First-principles data

Calculations on CC(O)CCO adsorbed on the Ir (100) facet with optB88-vdW//rev-vdW-DF2 (remark: the same calculation in rev-vdW-DF2 missed its lab check) yield a formation energy (against CH4(g), H2O(g) and H2(g)) of 5.70 eV. With optB88-vdW//rev-vdW-DF2, we obtain for cyclo[C(CH2CH3)CH2CH2CHCH](ads) on Rh(100) (remark: the same calculation in rev-vdW-DF2 missed its lab check) a formation energy (against CH4(g) and H2(g)) of 4.39 eV. With hybrid DFT (HSE06), we obtain for the O interstitial near the SiO2/4H-SiC(1-100) interface (4.7 Å into the amorphous SiO2 from interface 2, bonded to 1 O + 1 Si at charge 0, bonded to 2 Si at charge -2, Fermi level at the VBM of 4H-SiC, against O2 molecules) (remark: one site in one model; not checked against measurements) a formation energy (charge 0) of 1.44 eV, a formation energy (charge -1) of 2.83 eV and a formation energy (charge -2) of 4.25 eV. With optB88-vdW//rev-vdW-DF2, we obtain for CHOH adsorbed on Ru(10-15) precovered with 2.4 Me-amd per nm² (1.69 nm² cell, Me-amd: N,N'-dimethylacetamidinate) (remark: the same calculation in rev-vdW-DF2 missed its lab check on clean surfaces) a formation energy (against CH4(g), H2O(g) and H2(g)) of 1.01 eV.